DFT results

1. amorphous InGaZnO₄ quenched at 270 K/ps, O atom (bonded to 2 Ga and 1 Zn at 1.80 to 2.06 Å), non-defective cell, melt-quench realization 7: LAK on r2SCAN geometries (remark: such values missed their lab check; a learned potential made the glass) C_Q (e²qQ/h) of ¹⁷O 5.30 MHz